[r2SCAN] W self-diffusion in bulk W (remark: this method missed its lab check): migration barrier of the W vacancy = 1.92 eV, migration barrier of the W self-interstitial = 0.00 eV